DFT (r2SCAN) run on (11-21) hexagonal LaTh2Si6 surface (space group P6/mmm, no. 191) finished: WF = 3.8 eV
r2SCAN+rVV10 run on GeTe2 (space group P-3m1), (01-11) surface finished: WF = 4.9 eV
r2SCAN+rVV10 run on (10-13) trigonal GeSb4Se4 surface (space group P-3m1, no. 164) finished: WF = 4.5 eV
DFT (r2SCAN) run on (201) cubic Ti6PtGa surface (space group Pm-3, no. 200) finished: WF = 4.0 eV
DFT (r2SCAN) run on Y6Ni2Rh (space group Immm), (100) surface, no spin finished: WF = 2.9 eV
DFT (r2SCAN) run on (110) cubic Ru2MnAl surface (space group Fm-3m, no. 225) finished: WF = 4.6 eV
DFT (PBEsol) run on (10-10) MgZn2-type TiZn2 surface finished: WF = 4.4 eV
DFT (r2SCAN) run on (310) spinel copper thiochromite surface finished: WF = 5.8 eV
DFT (r2SCAN) run on Fe2Ni (space group P-3m1), (10-10) surface finished: WF = 4.4 eV
DFT (r2SCAN) run on (110) tetragonal TiAu4 surface (space group I4/m, no. 87) finished: WF = 5.0 eV
DFT (r2SCAN) run on (0001) hexagonal Y2NiOs3 surface (space group P63/mmc, no. 194), treated as non-magnetic finished: WF = 2.5 eV
DFT (r2SCAN) run on (01-12) Ti5Al2C3 MAX phase surface finished: WF = 4.0 eV
DFT (r2SCAN) run on Co3In2Ge2 (space group Immm), (011) surface finished: WF = 4.4 eV